DFT-PBEsol run on CdAu5P [P4/mmm] finished: B0 = 138 GPa
DFT-r2SCAN run on ordered PbS0.25Se0.75 [R-3m] finished: B0 = 53 GPa
SevenNet-0 (machine-learned potential) run on Nb2Ta4Mo3 [P-3m1] finished: B0 = 216 GPa
MACE-MPA-0 (machine-learned potential) run on V2CrIr9 [P4/mmm] finished: B0 = 345 GPa